Q: What does r2SCAN-D4//ωB97X-D3(BJ) give for the gas-phase dissociative ionization e⁻ + Ru(PhEt)(chd) → Ru(PhEt)⁺ + chd + 2 e⁻ (PhEt: ethylbenzene, chd: 1,3-cyclohexadiene) (remark: not checked against measurements)?
A: The minimum energy thermochemically required for the reaction at 0 K is 9.85 eV.

Task: estimate the ωB97M-V//ωB97X-D3(BJ) result for electron ionization of gaseous FeF(CO)3 with neutral loss of FeF(CO)2 to leave CO⁺ and 2 free electrons (remark: not checked against measurements; a ground state's spin is unsure).
Answer: minimum energy thermochemically required for the reaction at 0 K 14.93 eV

Task: estimate the PBE0-D3(BJ)//ωB97X-D3(BJ) result for the gas-phase ion-pair formation e⁻ + BCl3(py) → BCl3⁻ + pyridine⁺ + e⁻ (py: pyridine) (remark: not checked against measurements).
Answer: minimum energy thermochemically required for the reaction at 0 K 9.52 eV

Q: What does ωB97M-V//ωB97X-D3(BJ) give for the gas-phase dissociative ionization e⁻ + GaMe2(OPh) → GaMe2 + OPh⁺ + 2 e⁻ (remark: not checked against measurements)?
A: The minimum energy thermochemically required for the reaction at 0 K is 12.02 eV.

Task: estimate the B2GP-PLYP-D3(BJ)//ωB97X-D3(BJ) result for the gas-phase EI fragmentation CF2BrI + e⁻ → [CF2Br]⁺ + I + 2e⁻ (remark: this method's mean absolute error is over its lab check's limit).
Answer: minimum energy thermochemically required for the reaction at 0 K 10.35 eV

Q: What does B2GP-PLYP-D3(BJ)//ωB97X-D3(BJ) give for the reaction GeCl2(OH)(g) + e⁻ → GeCl2⁻(g) + OH(g) (remark: not checked against measurements)?
A: The minimum energy thermochemically required for the reaction at 0 K is 0.79 eV.

Q: What does ωB97M-V//ωB97X-D3(BJ) give for the gas-phase dissociative ionization e⁻ + α-terpinene → C7H9 (SMILES CC1=CC=[C]CC1) + iPr⁺ + 2 e⁻ (parent molecule: 1-isopropyl-4-methyl-1,3-cyclohexadiene)?
A: The minimum energy thermochemically required for the reaction at 0 K is 11.50 eV.

Q: What does CCSD(T)//ωB97X-D3(BJ) give for the gas-phase dissociative electron attachment e⁻ + Y(vinyl)Cl2 → Y(vinyl)Cl⁻ (rearranged) + Cl (remark: not checked against measurements)?
A: The minimum energy thermochemically required for the reaction at 0 K is 4.19 eV.